We ran r2SCAN+U on the Sr₂VO(AsO₄)₂(10-1) surface (Cc, No. 9) (top layer O, then O and O, from the bulk band edges) and found that its electron affinity is 4.22 eV.